## chalcopyrite CuGaS2, Co_Cu center
r²SCAN with HSE06 band edges results
zero-phonon energy for electron capture at a centre of charge +1: 1.10 eV
lattice reorganization energy λ (e⁻ capture, initial q = +1): 0.22 eV
⟨ħω⟩ (e⁻ capture, initial q = +1): 25 meV
lower bound on the electron–phonon coupling strength (Huang–Rhys S) for electron capture at defect charge +1: 8.8
classical electron capture barrier ΔEb (initial charge +1): 0.89 eV
peak emission energy Eem for electron capture at charge +1 (if radiative): 0.88 eV